We ran DFT-PBE on Ge3SnSi2N8 [Pm] (remark: doubtful: the cell and its end members may not have kept one structure) and found that its ΔE_mix vs. P-6 Ge3Si3N8 and P-6 Ge3Sn3N8 is 57.74 meV per atom.

When CaY2Se4 [P2/m] is calculated with PET-OMat-S (machine-learned potential), the bulk elastic modulus is 40 GPa.